ωB97X-D3(BJ) predicts that the encounter complex in the gas-phase silyl-transfer reaction between MoF5 and SiHCl3 yielding Mo(SiCl3)F4 and HF (S = 1/2) has a Mo–F distance (bond broken in the reaction) of 1.89 Å, a MBO of the Mo–F bond that breaks in the reaction of 0.82, a H–Si distance (bond broken in the reaction) of 1.46 Å, a MBO of the H–Si bond that breaks in the reaction of 0.95, a r(Mo–Si) for the bond made in the reaction of 3.72 Å and a MBO of the Mo–Si bond that forms in the reaction of 0.00.
ωB97X-D3(BJ) predicts that the gas-phase protolysis MoF5 + H2O2 → Mo(OOH)F4 + HF has a length of the reacting Mo–F bond in the first reactant of 1.81 Å, a Mayer bond order (MBO) of the reactive Mo–F bond in the first reactant of 0.96, a Hirshfeld partial charge on the Mo atom of the first reactant of 1.08 e, a length of the reacting H–O bond in the second reactant of 0.97 Å and a second-reactant Mayer bond order for the H–O bond that undergoes reaction of 0.98.
ωB97X-D3(BJ) predicts that the homogeneous gas reaction in which MoHF5 and AlH3 swap ligands to yield MoH2F4 and AlH2F has a length of the reacting Mo–F bond in the first reactant of 1.83 Å, a Mayer bond order (MBO) of the reactive Mo–F bond in the first reactant of 0.94, a Hirshfeld partial charge on the Mo atom of the first reactant of 1.06 e, a length of the reacting Al–H bond in the second reactant of 1.59 Å, a second-reactant Mayer bond order for the Al–H bond that undergoes reaction of 0.95 and a Hirshfeld charge on Al in the second reactant of 0.49 e.